Computed values

HISS predicts that Y2IrSi (Amm2) (uniaxial strain ∥ [001]: +2%, transverse dimensions constant) has a theoretical band-gap energy of 0.0 eV.

r2SCAN+D3(BJ) gives HfSSe (P3m1) (at 4 GPa) a theoretical band-gap energy of 0.5 eV.

LDA predicts that ordered HfS0.4Se1.2Te0.4 (P3m1) has a theoretical band-gap energy of 0.0 eV.

DD-r2SCANH predicts that ordered BiSbS0.5Se0.5Te2 (Cm) (uniaxial strain ∥ [001]: +2%, transverse dimensions constant) has a theoretical band-gap energy of 0.7 eV.